DFT results

Formula, Space group, Theory, Magnetic moment [μB/atom]
alpha-NaAlH4, -, r²SCAN, 0.00
β-MgPd3, -, r²SCAN, 0.00
Cu3SnP7, #11, r²SCAN, 0.00
SrCuGe3, #107, r²SCAN, 0.00